crystal & symmetry & method & remark & formation enthalpy [eV atom⁻¹] \\
\hline
KTlCdSnSe4 & No. 23 & PBEsol+D3 & - & -0.7 \\
ZrW2CrN2 & No. 99 & PBEsol & - & -0.7 \\
Ti2PdRh5 & I4/mmm & LDA & doubtful: it includes the strain energy of another functional's geometry & -0.6 \\
VHg2 & No. 139 & PBEsol & - & 0.3 \\
Ti4TaC5 & No. 87 & PBEsol & - & -0.9 \\
PtCoSn & No. 12 & TM & doubtful: it includes the strain energy of another functional's geometry & -0.2 \\
Pb2HgSeTe2 & No. 44 & PBEsol & - & -0.3 \\
CdTa2O6 & No. 12 & vdW-DF-C09 & - & -2.7 \\
BaIrSn & No. 129 & PET-MAD-S 1.6 (machine-learned potential) & - & -0.5 \\
TiSn2S4Se2 & No. 12 & r2SCAN+rVV10 & - & -0.8 \\
In5BiTe9 & No. 8 & MS-PBEl & doubtful: it includes the strain energy of another functional's geometry & -0.2 \\
NaSrHfNbO6 & No. 131 & MACE-MPA-0 (machine-learned potential) & - & -3.0 \\
LiZn4As3 & No. 166 & PET-OMAD-S (machine-learned potential) & - & -0.2 \\
Hg4ZnSeTe4 & No. 8 & r²SCAN & - & -0.3 \\
PdCu6Ge & No. 187 & vdW-DF3-opt1 & doubtful: it includes the strain energy of another functional's geometry & -0.1 \\
Hg3Zn3S4Se2 & No. 156 & PET-OMat-S+D3(BJ) (machine-learned potential) & - & -0.4 \\